Q: What does r2SCAN give for Cs₂KInBr₄ (space group No. 10) (at p = 3 GPa)?
A: The longest Br–neighbour distance in the first coordination sphere is 3.473 Å and the volume strain εV is -13.46 %.

Q: What does HSE06 give for K₂CdBr₂Cl₂ (space group No. 12) ((001)-plane biaxial strain: -1.5%)?
A: The longest Br–neighbour distance in the first coordination sphere is 2.855 Å and the out-of-plane strain normal to (001) is 1.423 %.